DFT results

With GW (G0W0@PBEsol), we obtain for C18H18Br2N2O2 [P-1] (at 2 GPa) a calculated bandgap energy of 5.11 eV. With HSEsol, we obtain for NiCu₄Al₂ [No. 166] a calculated bandgap energy of 0.00 eV. With HSE06 hybrid DFT, we obtain for ZrV₅C₄ [No. 156] (cell parameters taken from ZrTi₅C₄) a calculated bandgap energy of 0.00 eV. With mBEEF, we obtain for AuInSe₂ [No. 166] a calculated bandgap energy of 0.00 eV. With DFT-LDA, we obtain for HfSnPt₂Te₈ [No. 10] a calculated bandgap energy of 0.00 eV. With HSE06 hybrid DFT, we obtain for Lu3PtAu2 [P4/mmm] a calculated bandgap energy of 0.00 eV. Calculations on La₃Hg₂Sn₄ [No. 12] with r2SCAN meta-GGA yield a calculated bandgap energy of 0.00 eV. Calculations on Hf₃PdCoCuAl₃ [No. 174] with LAK yield a calculated bandgap energy of 0.00 eV. With DFT-LDA, we obtain for monoclinic InNbO₄ a calculated bandgap energy of 3.15 eV. Calculations on ordered Hf₀.₅Zr₀.₅Se₅ [No. 38] ((001) plane strained biaxially by -1.2%) with rVV10 yield a calculated bandgap energy of 0.00 eV. With evGW0@r2SCAN, we obtain for Na₂Sb₂SeS₃ [No. 6] a calculated bandgap energy of 1.70 eV. With HSE06 hybrid DFT, we obtain for Ba₂LuWO₆ [No. 12] (cell parameters taken from Ca₂LuWO₆) a calculated bandgap energy of 0.00 eV. With r2SCAN meta-GGA, we obtain for KGdO2 [R-3m] a calculated bandgap energy of 3.78 eV. Calculations on B₅AlP₅As [No. 156] with mTASK yield a calculated bandgap energy of 0.51 eV. Calculations on Ca₅Au₄Mg [No. 123] (-1.2% [001] uniaxial strain) with HSE06 hybrid DFT yield a calculated bandgap energy of 0.00 eV. Calculations on MgScInSiO6 [R3] with HSE12s yield a calculated bandgap energy of 5.45 eV.